Calculated properties

We ran r²SCAN on Y2Cu3AgGe4 (space group P-4m2) and found that its bare plasma frequency ωpl is 4.47 eV, its vF,rms is 6.05 ×10⁵ m/s, its product of resistivity and mean free path is 16.0 ×10⁻¹⁶ Ω m², its minimum plasma energy ħω_p is 4.07 eV, its ħω_p (max) is 4.66 eV and its ρλ along the most favorable axis is 15.0 ×10⁻¹⁶ Ω m². We ran r²SCAN on intermetallic LaNiPtSn2 (space group P2_1/m) and found that its bare plasma frequency ωpl is 4.05 eV, its vF,rms is 4.93 ×10⁵ m/s, its product of resistivity and mean free path is 15.5 ×10⁻¹⁶ Ω m², its minimum plasma energy ħω_p is 2.96 eV, its ħω_p (max) is 4.50 eV and its ρλ along the most favorable axis is 12.4 ×10⁻¹⁶ Ω m². When intermetallic Er4Co3Ga16 (space group P4/mmm) is calculated with r²SCAN, the bare plasma frequency ωpl is 2.73 eV, the vF,rms is 5.64 ×10⁵ m/s, the product of resistivity and mean free path is 39.4 ×10⁻¹⁶ Ω m², the minimum plasma energy ħω_p is 1.55 eV, the ħω_p (max) is 3.16 eV and the ρλ along the most favorable axis is 30.4 ×10⁻¹⁶ Ω m². We ran r²SCAN on intermetallic Y6RuZn5 (space group Cmmm) and found that its bare plasma frequency ωpl is 3.03 eV, its vF,rms is 3.68 ×10⁵ m/s, its product of resistivity and mean free path is 21.1 ×10⁻¹⁶ Ω m², its minimum plasma energy ħω_p is 2.73 eV, its ħω_p (max) is 3.43 eV and its ρλ along the most favorable axis is 16.4 ×10⁻¹⁶ Ω m². When Sc2CoPdC (scandium cobalt palladium carbide) (space group P4/mmm) is calculated with r²SCAN, the bare plasma frequency ωpl is 3.68 eV, the vF,rms is 3.82 ×10⁵ m/s, the product of resistivity and mean free path is 15.6 ×10⁻¹⁶ Ω m², the minimum plasma energy ħω_p is 3.39 eV, the ħω_p (max) is 4.19 eV and the ρλ along the most favorable axis is 13.8 ×10⁻¹⁶ Ω m². We ran r²SCAN on intermetallic TaV6Mo5 (space group Cmmm) and found that its bare plasma frequency ωpl is 6.19 eV, its vF,rms is 4.78 ×10⁵ m/s, its product of resistivity and mean free path is 6.98 ×10⁻¹⁶ Ω m², its minimum plasma energy ħω_p is 5.45 eV, its ħω_p (max) is 7.00 eV and its ρλ along the most favorable axis is 5.75 ×10⁻¹⁶ Ω m². We ran r²SCAN on V3Mo3Ge2 (space group R32) and found that its bare plasma frequency ωpl is 3.01 eV, its vF,rms is 3.49 ×10⁵ m/s, its product of resistivity and mean free path is 19.6 ×10⁻¹⁶ Ω m², its minimum plasma energy ħω_p is 2.97 eV, its ħω_p (max) is 3.07 eV and its ρλ along the most favorable axis is 19.0 ×10⁻¹⁶ Ω m². We ran r²SCAN on intermetallic Ba2PdAu3Zn4 (space group P-4m2) and found that its bare plasma frequency ωpl is 4.39 eV, its vF,rms is 5.92 ×10⁵ m/s, its product of resistivity and mean free path is 16.3 ×10⁻¹⁶ Ω m², its minimum plasma energy ħω_p is 3.28 eV, its ħω_p (max) is 4.85 eV and its ρλ along the most favorable axis is 13.5 ×10⁻¹⁶ Ω m².